Computed values

SnMg2GeP4(102) surface (No. 82)
functional: r²SCAN
γ_surf: 0.83 J m-2

LaAlN2 (Pna21)
functional: r²SCAN
V/N: 15.0 A^3/atom

TiPt2O6(010) surface (No. 31)
functional: r²SCAN+U
IP: 6.57 eV

Al2GeTe (P-4m2)
functional: r²SCAN
ΔH_f: -0.26 eV/atom